Calculated properties

| crystal | symmetry | theory | net spin moment [Bohr magnetons per atom] |
|---|---|---|---|
| AuGdInLi | F-43m | r2SCAN | 0.0 |
| GeSc6Zn5 | Cmmm | r2SCAN | 0.0 |
| Ca2CuO8P2 | P-1 | r²SCAN+U | 0.1 |
| Pb2AuBr6 | P21/c | r²SCAN+rVV10 | 0.0 |